DFT results

Lu7BiMo4O24(21-1) slab (P1) by r2SCAN+U -> surface energy σ 0.89 J/m2
TiTaO3N(100) slab (P2_12_12_1) by DFT-r2SCAN -> surface energy σ 1.40 J/m2
FeAs2(001) slab (Pnnm), spin-unpolarized by DFT-r2SCAN -> surface energy σ 1.58 J/m2
NaAu2Tl(131) slab (Cmcm) by DFT-r2SCAN (remark: perhaps lowered by a distortion) -> surface energy σ 0.35 J/m2
GeTe(100) slab (Pnma) by r2SCAN+rVV10 -> surface energy σ 0.23 J/m2
YCuZn4 (P-6m2), (11-21) surface by DFT-PBEsol -> surface energy σ 1.44 J/m2
HfO(11-20) slab (P-62m) by DFT-r2SCAN -> surface energy σ 1.80 J/m2
Pd3S(112) slab (Cmcm) by DFT-r2SCAN -> surface energy σ 1.02 J/m2
Sc2WO6 (P42/mnm), (201) surface by DFT-r2SCAN -> surface energy σ 1.21 J/m2
ZrAg2(110) slab (I4/mmm) by DFT-r2SCAN -> surface energy σ 1.35 J/m2
Al2SbAs(211) slab (I-42d) by DFT-r2SCAN -> surface energy σ 0.82 J/m2
Al5Sb3Te3(100) slab (Pmm2) by r2SCAN+rVV10 -> surface energy σ 0.63 J/m2